Computed values

LiCu$_{2}$Sn in P6$_{3}$/mmc (r2SCAN structure) was studied in r²SCAN with spin–orbit coupling + Boltzmann transport with a constant relaxation time (remark: the same calculation in r2SCAN missed its lab check on Hall coefficients for a constant mean free path), where its ordinary R$_{H}$ at 295 K (H ∥ a, low-field limit, negative if electron-like) equals 1.59 ×10⁻¹⁰ m³/C, its ordinary part of the weak-field Hall coefficient at 295 K for H//c (R$_{H}$ < 0 if electron-like) equals 4.24 ×10⁻¹⁰ m³/C and its directionally averaged low-field Hall coefficient R$_{0}$ at T = 295 K equals 2.48 ×10⁻¹⁰ m³/C.
Within r²SCAN + Boltzmann transport with a constant relaxation time, TiIr in P4/mmm (r2SCAN structure) (remark: this method missed its lab check on Hall coefficients for a constant mean free path; the lattice has imaginary phonons at 295 K in one or more functionals; the mean Hall coefficient's sign depends on the scattering that is assumed) is found to have an ordinary R$_{H}$ at 295 K (H ∥ a, low-field limit, negative if electron-like) of 0.759 ×10⁻¹⁰ m³/C, an ordinary part of the weak-field Hall coefficient at 295 K for H//c (R$_{H}$ < 0 if electron-like) of 0.789 ×10⁻¹⁰ m³/C and a directionally averaged low-field Hall coefficient R$_{0}$ at T = 295 K of 0.769 ×10⁻¹⁰ m³/C.
SrMgPt in Pnma (r2SCAN structure, axes b < a < c) was studied in PBEsol + Boltzmann transport with a constant mean free path (remark: the same calculation in r2SCAN missed its lab check; the mean Hall coefficient's sign depends on the scattering that is assumed), where its ordinary R$_{H}$ at 295 K (H ∥ a, low-field limit, negative if electron-like) equals -3.02 ×10⁻¹⁰ m³/C, its ordinary low-field Hall coefficient R$_{H}$ for B ∥ b at 295 K (negative for electrons) equals 1.05 ×10⁻¹⁰ m³/C, its ordinary part of the weak-field Hall coefficient at 295 K for H//c (R$_{H}$ < 0 if electron-like) equals -3.11 ×10⁻¹⁰ m³/C and its directionally averaged low-field Hall coefficient R$_{0}$ at T = 295 K equals -1.69 ×10⁻¹⁰ m³/C.
RhSe$_{2}$ in Pnma (r2SCAN structure, axes b < c < a) was studied in r²SCAN with spin–orbit coupling + Boltzmann transport with a constant mean free path (remark: the same calculation in r2SCAN missed its lab check; it has a gap, or nearly one, in some functional, so may be no metal), where its ordinary R$_{H}$ at 295 K (H ∥ a, low-field limit, negative if electron-like) equals -8.31 ×10⁻¹⁰ m³/C, its ordinary low-field Hall coefficient R$_{H}$ for B ∥ b at 295 K (negative for electrons) equals -56.8 ×10⁻¹⁰ m³/C, its ordinary part of the weak-field Hall coefficient at 295 K for H//c (R$_{H}$ < 0 if electron-like) equals -24.2 ×10⁻¹⁰ m³/C and its directionally averaged low-field Hall coefficient R$_{0}$ at T = 295 K equals -29.8 ×10⁻¹⁰ m³/C.
Within PBEsol + Boltzmann transport with a constant relaxation time, ScPtZn in Cmcm (r2SCAN structure, axes a < c < b) (remark: the same calculation in r2SCAN missed its lab check on Hall coefficients for a constant mean free path; a component's sign depends on the scattering that is assumed) is found to have an ordinary R$_{H}$ at 295 K (H ∥ a, low-field limit, negative if electron-like) of -0.311 ×10⁻¹⁰ m³/C, an ordinary low-field Hall coefficient R$_{H}$ for B ∥ b at 295 K (negative for electrons) of 0.657 ×10⁻¹⁰ m³/C, an ordinary part of the weak-field Hall coefficient at 295 K for H//c (R$_{H}$ < 0 if electron-like) of -0.629 ×10⁻¹⁰ m³/C and a directionally averaged low-field Hall coefficient R$_{0}$ at T = 295 K of -0.094 ×10⁻¹⁰ m³/C.
Within r²SCAN with spin–orbit coupling + Boltzmann transport with a constant relaxation time, PtHg$_{4}$ in Im-3m (r2SCAN structure) (remark: the same calculation in r2SCAN missed its lab check on Hall coefficients for a constant mean free path) is found to have a 295 K ordinary Hall coeff. (low field, − for electrons, + for holes) of 32.5 ×10⁻¹⁰ m³/C.
Within PBEsol + Boltzmann transport with a constant relaxation time, LuZn$_{3}$ in Pnma (r2SCAN structure, axes b < a < c) (remark: the same calculation in r2SCAN missed its lab check on Hall coefficients for a constant mean free path; a component's sign depends on the scattering that is assumed) is found to have an ordinary R$_{H}$ at 295 K (H ∥ a, low-field limit, negative if electron-like) of 5.44 ×10⁻¹⁰ m³/C, an ordinary low-field Hall coefficient R$_{H}$ for B ∥ b at 295 K (negative for electrons) of 0.271 ×10⁻¹⁰ m³/C, an ordinary part of the weak-field Hall coefficient at 295 K for H//c (R$_{H}$ < 0 if electron-like) of 4.03 ×10⁻¹⁰ m³/C and a directionally averaged low-field Hall coefficient R$_{0}$ at T = 295 K of 3.25 ×10⁻¹⁰ m³/C.
hexagonal close-packed Pb (r2SCAN structure) was studied in PBEsol + Boltzmann transport with a constant mean free path (remark: the same calculation in r2SCAN missed its lab check; a component's sign depends on the scattering that is assumed), where its ordinary R$_{H}$ at 295 K (H ∥ a, low-field limit, negative if electron-like) equals 0.101 ×10⁻¹⁰ m³/C, its ordinary part of the weak-field Hall coefficient at 295 K for H//c (R$_{H}$ < 0 if electron-like) equals 0.853 ×10⁻¹⁰ m³/C and its directionally averaged low-field Hall coefficient R$_{0}$ at T = 295 K equals 0.352 ×10⁻¹⁰ m³/C.
HgIn in R-3m was studied in PBEsol + Boltzmann transport with electron-phonon scattering (remark: the same calculation in r2SCAN missed its lab check on Hall coefficients for a constant mean free path), where its ordinary R$_{H}$ at 295 K (H ∥ a, low-field limit, negative if electron-like) equals -0.786 ×10⁻¹⁰ m³/C, its ordinary part of the weak-field Hall coefficient at 295 K for H//c (R$_{H}$ < 0 if electron-like) equals -0.380 ×10⁻¹⁰ m³/C, its directionally averaged low-field Hall coefficient R$_{0}$ at T = 295 K equals -0.651 ×10⁻¹⁰ m³/C and its phonon-limited Hall mobility at 295 K from direction-averaged transport coefficients equals 4.4 cm²/(V s).
Ru$_{9}$Zn$_{7}$Sb$_{8}$ in Fm-3m (r2SCAN structure) was studied in PBEsol + Boltzmann transport with a constant relaxation time (remark: the same calculation in r2SCAN missed its lab check on Hall coefficients for a constant mean free path; the mean Hall coefficient's sign depends on the scattering that is assumed), where its 295 K ordinary Hall coeff. (low field, − for electrons, + for holes) equals -0.841 ×10⁻¹⁰ m³/C.
Within r²SCAN + Boltzmann transport with electron-phonon scattering, CsCl-type LuHg in Pm-3m (remark: this method missed its lab check on Hall coefficients for a constant mean free path) is found to have a 295 K ordinary Hall coeff. (low field, − for electrons, + for holes) of 0.488 ×10⁻¹⁰ m³/C and a lattice-scattering-limited Hall mobility at 295 K of 2.4 cm²/(V s).
NbBe2 in Fd-3m (r2SCAN structure) was studied in PBEsol + Boltzmann transport with a constant mean free path (remark: the same calculation in r2SCAN missed its lab check), where its 295 K ordinary Hall coeff. (low field, − for electrons, + for holes) equals 1.21 ×10⁻¹⁰ m³/C.
La4B2CI5 in C2/m (r2SCAN structure, axes b < c < a) was studied in HSE06 + Boltzmann transport with a constant mean free path (remark: the same calculation in r2SCAN missed its lab check; without dispersion, so weakly bound layers or chains may lie too far apart; a component's sign depends on the scattering that is assumed; so anisotropic that a polycrystal's value can lie far from the mean; numerically unsure, as it hardly conducts in one direction), where its directionally averaged low-field Hall coefficient R$_{0}$ at T = 295 K equals 215 ×10⁻¹⁰ m³/C.
Rh5Ge3 in Pbam (r2SCAN structure, axes c < a < b) was studied in HSE06 + Boltzmann transport with a constant relaxation time (remark: the same calculation in r2SCAN missed its lab check on Hall coefficients for a constant mean free path; a component's sign depends on the scattering that is assumed), where its ordinary R$_{H}$ at 295 K (H ∥ a, low-field limit, negative if electron-like) equals 0.229 ×10⁻¹⁰ m³/C, its ordinary low-field Hall coefficient R$_{H}$ for B ∥ b at 295 K (negative for electrons) equals 1.51 ×10⁻¹⁰ m³/C, its ordinary part of the weak-field Hall coefficient at 295 K for H//c (R$_{H}$ < 0 if electron-like) equals 2.11 ×10⁻¹⁰ m³/C and its directionally averaged low-field Hall coefficient R$_{0}$ at T = 295 K equals 1.28 ×10⁻¹⁰ m³/C.
K$_{2}$SrIn$_{7}$ in Cmcm (r2SCAN structure, axes a < b < c) was studied in r²SCAN + Boltzmann transport with a constant mean free path (remark: this method missed its lab check), where its ordinary R$_{H}$ at 295 K (H ∥ a, low-field limit, negative if electron-like) equals -6.89 ×10⁻¹⁰ m³/C, its ordinary low-field Hall coefficient R$_{H}$ for B ∥ b at 295 K (negative for electrons) equals 12.9 ×10⁻¹⁰ m³/C, its ordinary part of the weak-field Hall coefficient at 295 K for H//c (R$_{H}$ < 0 if electron-like) equals 12.4 ×10⁻¹⁰ m³/C and its directionally averaged low-field Hall coefficient R$_{0}$ at T = 295 K equals 6.14 ×10⁻¹⁰ m³/C.
Within PBEsol + Boltzmann transport with a constant relaxation time, YZnSn2 in P4/nmm (r2SCAN structure) (remark: the same calculation in r2SCAN missed its lab check on Hall coefficients for a constant mean free path) is found to have an ordinary R$_{H}$ at 295 K (H ∥ a, low-field limit, negative if electron-like) of 0.613 ×10⁻¹⁰ m³/C, an ordinary part of the weak-field Hall coefficient at 295 K for H//c (R$_{H}$ < 0 if electron-like) of 0.840 ×10⁻¹⁰ m³/C and a directionally averaged low-field Hall coefficient R$_{0}$ at T = 295 K of 0.689 ×10⁻¹⁰ m³/C.